At the r²SCAN+rVV10 level, a surface Ru atom (bonded to 6 Al and 4 Ru, and to Ge and Cl of the adsorbate; 0.2 Å above the adsorbate-free surface's top heavy atom) beside reacted GeCl4 (split into ClGe (on Ru) and 3 × Cl (on Al and Ru)) on bare, unpassivated (110) RuAl (at a coverage of 1.00/nm²) (remark: other products may be lower) shows a smallest bond length d(Ru–Al) of 2.55 Å, a longest Ru–Al bond length of 2.73 Å, a smallest bonded Ru–Ru distance of 2.91 Å, a max. Ru-Ru bond distance of 3.13 Å, a d(Ru–Ge_ads) of 2.42 Å and a d(Ru–Cl_ads) of 2.47 Å.